First-principles data

formula & symmetry & system & theory & remark & result \\
\hline
orthorhombic MgZn$_{2}$O$_{3}$ & Immm & - & DFT-PBEsol & - & lattice constant a 3.010 Å; lattice constant b 4.251 Å; lattice constant c 9.003 Å \\
Cu2InGaO4 & P-3m1 & - & DFT-PBE & - & lattice constant a 3.189 Å; lattice constant c 11.68 Å; density 6.064 g/cm³; mean distance to the nearest neighbour 1.927 Å; mean distance from Ga to its 6 nearest neighbours 2.078 Å \\
orthorhombic AuSn$_{4}$(110) slab & Ccce & 11.4 Å thick layer & PBE+D3 & doubtful: it includes the strain energy of another functional's geometry & surface energy 0.65 J/m2 \\
monoclinic Bi$_{2}$InSbTe$_{6}$ & Pm & - & MACE-MPA-0+D3(BJ) (machine-learned potential) & - & bulk modulus 35 GPa \\
orthorhombic HfPdSi(010) slab & Pnma & 7.7 Å thick layer & SevenNet-0 (machine-learned potential) & - & surface energy 1.81 J/m2 \\
CsGaS$_{2}$-mC16(001) slab & - & 5.5 Å thick layer & PBE+D3(BJ) & - & calculated band gap 2.77 eV \\
Ti2CN & Pmmn & (010) surface, 6.4 Å film & SevenNet-0 (machine-learned potential) & - & surface energy 1.62 J/m2 \\
Sn2GeC3Si4 & Cm & - & MS2 & - & density of states within about 0.4 eV of the Fermi level 0.188 states/eV per atom \\
Al4TeSe2S & P3m1 & neutral Te vacancy, 32-atom cell, from the pure elements & SevenNet-l3i5+D3(BJ) (machine-learned potential) & - & formation energy 1.52 eV \\
BiF$_{4}$Na(11$\bar{2}$0) surface & R$\bar{3}$m, #166 & 8.0 Å film & DFT-r2SCAN & - & mean distance to the nearest neighbour 2.235 Å; distance between the film's outermost nuclei 6.225 Å; shortest distance between two atoms 2.193 Å \\
Mn3PtNi8 & P4/mmm & - & WC & - & density of states within about 0.4 eV of the Fermi level 1.032 states/eV per atom; spin polarisation near the Fermi level 5.72 %; largest spin moment on one atom 3.301 μB \\
triclinic In$_{8}$PSb$_{7}$ & P1 & - & DFT-PBEsol & - & lattice constant a 4.566 Å; lattice constant b 7.885 Å; lattice constant c 15.75 Å \\